DFT results

the aqueous cleavage of the Ti-O bond of Ti(OH)F2-OTi(OH)3 (a cluster model of TiO2) by H2O2 (keeping its O-O bond), 3 further explicit waters, etchant at 1 mol/L, a path on which the metal first binds the new group | ωB97M-V/C-PCM//B3LYP-D4 (remark: this method missed its lab check; includes the metal's uptake of water; the metal may hold too few waters; forms with a further bridge, which can be much lower, were left out) | Gibbs energy of the third intermediate relative to the separated reactants (with the bond whole and a new group other than water on the metal, 25 °C): -67.4 kJ/mol | Gibbs energy of the fourth transition state relative to the separated reactants (Ti-O breaks, 25 °C): -25.5 kJ/mol | Gibbs energy of the product complex relative to the separated reactants (25 °C): -48.0 kJ/mol
aqueous-phase rupture of the Si–O linkage by H3PO4 in aluminum silicate modeled as the cluster SiF3-OAl(OH)2(H2O), extra explicit waters: 3, etchant: 1 M, mechanism: associative | r2SCAN-D4/SMD//B3LYP-D4 (remark: this method missed its lab check; includes the metal's uptake of water; the metal may hold too few waters; forms with a further bridge, which can be much lower, were left out) | Gibbs energy of the third intermediate relative to the separated reactants (adduct, 25 °C): -30.1 kJ/mol | Gibbs energy of the fourth transition state relative to the separated reactants (H transfer, 25 °C): -8.9 kJ/mol | Gibbs energy of the fourth intermediate relative to the separated reactants (adduct, 25 °C): -28.9 kJ/mol | Gibbs energy of the fifth transition state relative to the separated reactants (Si-O breaks and H transfer, 25 °C): 3.3 kJ/mol | Gibbs energy of the product complex relative to the separated reactants (25 °C): -22.1 kJ/mol
aqueous-phase acidic hydrolysis of the silicon–nitrogen bond by H3O⁺ in silicon nitride modeled as the Si(NH2)2(OH)-NHSiH3 cluster, 1 extra explicit H2O, etchant concentration 1 mol/L, stepwise via adduct | PBE0-D3(BJ)/SMD//B3LYP-D4 (remark: this method missed its lab check; with so few waters the separated reactants lie too high, so the etchant seems too reactive) | Gibbs energy of the third intermediate relative to the separated reactants (adduct, 25 °C): -68.9 kJ/mol | Gibbs energy of the fourth transition state relative to the separated reactants (Si-N breaks, 25 °C): -50.9 kJ/mol | Gibbs energy of the product complex relative to the separated reactants (25 °C): -128.7 kJ/mol
Si–O scission in SiF3–OAl(OH)3⁻ by HF in aqueous solution (cluster model for Al-bearing silicate), extra explicit waters: 3, etchant: 1 M, mechanism: associative | ωB97M-V/C-PCM//B3LYP-D4 (remark: this method missed its lab check; includes the metal's uptake of water; the metal may hold too few waters; forms with a further bridge, which can be much lower, were left out) | Gibbs energy of the third intermediate relative to the separated reactants (adduct, 25 °C): -15.2 kJ/mol | Gibbs energy of the fourth intermediate relative to the separated reactants (adduct, 25 °C): -5.3 kJ/mol | Gibbs energy of the fifth transition state relative to the separated reactants (Si-O breaks, 25 °C): 17.3 kJ/mol | Gibbs energy of the product complex relative to the separated reactants (25 °C): 1.6 kJ/mol
Hf-O bond scission by aqueous HF2⁻ in Hf(OSiH3)2(OH)-OSiH3 (a model cluster for Hf silicate), explicit solvation by 3 further H2O, 1 mol dm⁻³ etchant, mechanism in which the metal first coordinates the new ligand | PBE0-D3(BJ)/SMD//B3LYP-D4 (remark: this method missed its lab check; includes the metal's uptake of water; the metal may hold too few waters; forms with a further bridge, which can be much lower, were left out) | Gibbs energy of the third intermediate relative to the separated reactants (with the bond whole and a new group other than water on the metal, 25 °C): -71.1 kJ/mol | Gibbs energy of the fourth transition state relative to the separated reactants (Hf-O breaks, 25 °C): -36.1 kJ/mol | Gibbs energy of the product complex relative to the separated reactants (25 °C): -76.7 kJ/mol